{"compound": "F-for-O substitution in amorphous In-Ga oxide with 1 In to every 2 Ga", "system": "O site, original bond lengths 1.78 Å (Ga), 2.05 Å (In), 2.12 Å (In)", "method": "DD-PBE0", "remark": "a learned potential made the glass; not checked against measurements; one site in one model", "reaction energy of filling the O vacancy (negative if favourable) (from ½F2, charge 0 when empty and +1 when filled, Fermi level at the conduction band minimum) [eV]": -3.51, "reaction energy of filling the O vacancy (negative if favourable) (from ½F2, charge +2 when empty and +1 when filled, Fermi level at the conduction band minimum) [eV]": -5.93}
{"compound": "N_O in amorphous In-Ga-Zn-O (In:Ga:Zn = 3:1:2)", "system": "O site, d(In–O) = 2.03, 2.05, 2.08 Å in the defect-free cell", "method": "HSE06 (relaxed in HSE06)", "remark": "a learned potential made the glass; not checked against measurements, and a related check on crystals missed; one site in one model", "reaction energy of filling the O vacancy (negative if favourable) (from ½N2, charge 0 when empty and -1 when filled, Fermi level at the conduction band minimum) [eV]": 1.09, "reaction energy of filling the O vacancy (negative if favourable) (from ½N2, charge +2 when empty and -1 when filled, Fermi level at the conduction band minimum) [eV]": 0.04}